{"compound": "Ta3Pd2", "space_group": "No. 139", "system": "under biaxial strain of -1% in the (001) plane", "method": "HSE06", "remark": "doubtful", "strain energy per atom [meV per atom]": 3.121}
{"compound": "Rb2GeF4Br2", "space_group": "No. 139", "system": "under biaxial strain of +0.75% in the (100) plane", "method": "r²SCAN+rVV10", "strain energy per atom [meV per atom]": 0.336, "direction-averaged in-plane stress σip (positive for tension) [GPa]": 0.294}
{"compound": "OsGa3", "space_group": "No. 136", "system": "+2.4% biaxial strain parallel to (001), zero out-of-plane strain", "method": "PBEsol", "strain energy per atom [meV per atom]": 19.72, "direction-averaged in-plane stress σip (positive for tension) [GPa]": 7.029}
{"compound": "InN", "space_group": "No. 216", "system": "under biaxial strain of -0.8% in the (001) plane", "method": "optB88-vdW", "strain energy per atom [meV per atom]": 0.886, "direction-averaged in-plane stress σip (positive for tension) [GPa]": -1.042}
{"compound": "Ba2HFI2", "space_group": "No. 115", "system": "-0.8% uniaxial deformation along [110]", "method": "PBEsol", "strain energy per atom [meV per atom]": 0.284, "axial stress under uniaxial loading (tensile positive) [GPa]": -0.414}
{"compound": "ZrMo2O8", "space_group": "No. 31", "system": "-1% uniaxial deformation along [010]", "method": "PBEsol", "strain energy per atom [meV per atom]": 0.246, "axial stress under uniaxial loading (tensile positive) [GPa]": -0.428}
{"compound": "Mg3N2", "space_group": "P63/mmc", "system": "-1.5% biaxial strain in the (0001) plane", "method": "SG4", "strain energy per atom [meV per atom]": 5.330, "direction-averaged in-plane stress σip (positive for tension) [GPa]": -4.587}
{"compound": "InGaTe", "space_group": "No. 156", "system": "+1% uniaxial deformation along [0001]", "method": "PET-OMAD-S (machine-learned potential)", "strain energy per atom [meV per atom]": 0.249, "axial stress under uniaxial loading (tensile positive) [GPa]": 0.247}
{"compound": "Cd3ZnSe3Te", "space_group": "Pm", "system": "-0.8% biaxial strain in the (010) plane", "method": "Stillinger-Weber (force field)", "strain energy per atom [meV per atom]": 1.174, "direction-averaged in-plane stress σip (positive for tension) [GPa]": -0.853}
{"compound": "BeZn4S3Te2", "space_group": "No. 160", "system": "under biaxial strain of +2% in the (10-10) plane", "method": "r2SCAN", "strain energy per atom [meV per atom]": 6.401, "direction-averaged in-plane stress σip (positive for tension) [GPa]": 2.290}
{"compound": "BaAsF", "space_group": "Cmcm", "system": "+1% biaxial strain in the (001) plane", "method": "r2SCAN", "strain energy per atom [meV per atom]": 1.479, "direction-averaged in-plane stress σip (positive for tension) [GPa]": 0.991}
{"compound": "Pb3SnSe4", "space_group": "R-3m", "system": "-3% biaxial strain in the (0001) plane, other dimensions held", "method": "CHGNet 0.3.0 (machine-learned potential)", "strain energy per atom [meV per atom]": 13.98, "direction-averaged in-plane stress σip (positive for tension) [GPa]": -2.686}
{"compound": "TaIrSi", "space_group": "No. 216", "system": "-4.5% [111] uniaxial strain, lateral dimensions fixed", "method": "PBEsol", "strain energy per atom [meV per atom]": 44.93, "axial stress under uniaxial loading (tensile positive) [GPa]": -18.93}
{"compound": "Pb3SnS4", "space_group": "R-3m", "system": "+2.4% biaxial strain in the (0001) plane", "method": "LDA", "strain energy per atom [meV per atom]": 7.853, "direction-averaged in-plane stress σip (positive for tension) [GPa]": 2.123}
{"compound": "Ge4SSeTe2", "space_group": "No. 160", "system": "under biaxial strain of -1.5% in the (0001) plane", "method": "rev-vdW-DF2", "strain energy per atom [meV per atom]": 3.312, "direction-averaged in-plane stress σip (positive for tension) [GPa]": -1.397}
{"compound": "SrRu2O6", "space_group": "P-31m", "system": "-4.5% biaxial strain in the (0001) plane", "method": "PET-MAD-S 1.6+D3(BJ) (machine-learned potential)", "strain energy per atom [meV per atom]": 41.37, "direction-averaged in-plane stress σip (positive for tension) [GPa]": -9.909}